We ran r²SCAN on the hexagonal Co6FeGe(10-10) surface (P-6m2) and found that its surface energy per unit area is 1.72 J/m^2.

We ran r2SCAN+rVV10 on the rhombohedral BaI6Rb4(11-20) surface (R-3c) and found that its surface energy per unit area is 0.15 J/m^2.

We ran r²SCAN on the monoclinic S2Te3Y4(201) surface (C2/m) and found that its surface energy per unit area is 0.41 J/m^2.

When the (103) surface of Cs2Rb4O (I4/mmm) is calculated with r²SCAN (remark: perhaps lowered by a distortion), the surface energy per unit area is 0.08 J/m^2.

We ran r²SCAN on the orthorhombic Ga2O5Ti(023) surface (Cmcm) and found that its surface energy per unit area is 0.98 J/m^2.

When the (10-11) surface of 9R-BaRuO3 (R-3m) is calculated with r²SCAN, the surface energy per unit area is 0.84 J/m^2.

We ran r²SCAN on the trigonal Ag3Ge4La12LiS28(10-10) surface (P3) and found that its surface energy per unit area is 0.65 J/m^2.

We ran r²SCAN on the hexagonal CHo5Si3(0001) surface (P6_3/mcm) and found that its surface energy per unit area is 1.16 J/m^2.

We ran r2SCAN+rVV10 on the tetragonal AgAl3As2Te2(001) surface (P-4m2) and found that its surface energy per unit area is 0.48 J/m^2.

When the (101) surface of HfPd5Si (P4/mmm) is calculated with r²SCAN, the surface energy per unit area is 1.80 J/m^2.

We ran r2SCAN+U+rVV10 on the monoclinic zinc molybdate(010) surface (P2/c) and found that its surface energy per unit area is 0.62 J/m^2.

When the orthorhombic B3NbTi(131) surface (Cmcm) is calculated with r²SCAN, the surface energy per unit area is 3.14 J/m^2.